GdHfGe (P4/nmm) / r²SCAN / formation energy per atom -0.7 eV/atom
Zr5MoN6 (C2/m) / r²SCAN / formation energy per atom -1.7 eV/atom
Ti2CBi (P63/mmc) / r²SCAN / formation energy per atom -0.6 eV/atom
BaAl2Te4 (P4/nbm) / r²SCAN+rVV10 / formation energy per atom -1.1 eV/atom
TiTaSb (I4/mmm) / r²SCAN / formation energy per atom -0.4 eV/atom
SrLa3Ru (Cmmm) / r²SCAN / formation energy per atom -0.2 eV/atom
Cs2HfF6 (P-3m1) / r²SCAN / formation energy per atom -3.7 eV/atom
Bi3InTa4O16 (P2) / r²SCAN+rVV10 / formation energy per atom -2.5 eV/atom
ZrAsS (Immm) / r²SCAN+rVV10 / formation energy per atom -1.5 eV/atom
Sr3Au4Si4 (Immm) / r²SCAN / formation energy per atom -0.6 eV/atom
wurtzite MgS (P6_3mc) / r²SCAN / formation energy per atom -1.7 eV/atom; vs measured: MgS (Fm-3m): formation enthalpy -1.7259 eV/atom
Hf27Zr26MoN54 (P-1) / GGA-PBEsol / formation energy per atom -1.9 eV/atom
Li2MgFeSi5O13 (P-1) / r²SCAN / formation energy per atom -2.8 eV/atom
ZrAsSe (Immm) / r²SCANh / formation energy per atom -1.3 eV/atom
Zn2VN3 (Cmc2_1) / r²SCAN / formation energy per atom -0.6 eV/atom
TiTaSbO6 (Cc) / r²SCAN / formation energy per atom -2.7 eV/atom
Pd8SbAs2 (C2/m) / r²SCAN / formation energy per atom -0.4 eV/atom
delta-NbN / r²SCAN / formation energy per atom -1.1 eV/atom; vs measured: NbN (phase not stated): formation enthalpy -236.4 kJ/mol, or -1.225 eV/atom (298.15 K)
RhPdB (P2_1/m) / r²SCAN+rVV10 / formation energy per atom -0.3 eV/atom
Fe13Ge3 (Pm-3m) / r²SCAN / formation energy per atom 0.0 eV/atom
filled skutterudite LaRu4Sb12 / GGA-PBEsol / formation energy per atom -0.4 eV/atom
Ac2HgS4 (I-42d) / r²SCAN / formation energy per atom -1.8 eV/atom
L21 LuCu2In, no spin / r²SCAN / formation energy per atom -0.3 eV/atom
Co2Ir (P6_3/mmc) / r²SCAN / formation energy per atom 0.0 eV/atom